Calculated properties

At the PET-OMat-S (machine-learned potential) level, substitutional Y on the Pd site (Y<sub>Pd</sub>) in cubic PdSe<sub>2</sub> (palladium diselenide) (No. 205) (1 out of 8) shows a ΔE<sub>sub</sub> of -2.39 eV. At the LDA level, Br substituting for S (site 1 of 2) in Sc4SeS3 (Cmmm) (1 in 12) (remark: doubtful: it includes the strain energy of another functional's geometry) shows a ΔE<sub>sub</sub> of 2.66 eV. According to PBEsol, substitutional Cl on the O site (Cl<sub>O</sub>) (site 3 of 3) in monoclinic La<sub>2</sub>ZnTiO<sub>6</sub> (lanthanum zinc titanate) (No. 14) (1 out of 24) has a ΔE<sub>sub</sub> of 4.10 eV. According to r²SCAN, substitutional Co on the Mo site (Co<sub>Mo</sub>) (site 2 of 2) in alpha-nickel molybdate (1 out of 4) has a ΔE<sub>sub</sub> of 7.04 eV. According to TM, substitutional Cu on the Ir site (Cu<sub>Ir</sub>) (site 3 of 3) in orthorhombic calcium iridium boride (Ca<sub>2</sub>Ir<sub>5</sub>B<sub>4</sub>) (No. 69) (1 out of 15) (remark: doubtful: it includes the strain energy of another functional's geometry) has a ΔE<sub>sub</sub> of 1.52 eV. At the MACE-MPA-0 (machine-learned potential) level, substitutional Cu on the Zn site (Cu<sub>Zn</sub>) in tetragonal Sr-Pt-Zn-In compound SrPt<sub>2</sub>ZnIn (No. 119) (1 out of 5) shows a ΔE<sub>sub</sub> of 0.61 eV. According to MS1, substitutional Pb on the Ga site (Pb<sub>Ga</sub>) in rhombohedral Y-Cu-Zn-Ga compound Y<sub>4</sub>Cu<sub>2</sub>ZnGa (No. 166) (1 out of 4) (remark: doubtful: it includes the strain energy of another functional's geometry) has a ΔE<sub>sub</sub> of 0.07 eV. According to r²SCAN, Se substituting for S (site 3 of 4) in In5S7 (C2/m) (1 in 21) has a ΔE<sub>sub</sub> of 0.19 eV.